DFT results

r²SCAN run on In8Bi3P5 in C2 (remark: doubtful: the cell and its end members may not have kept one structure) finished: energy of mixing from InBi and InP in the P42/mnm structure = 80.67 meV/atom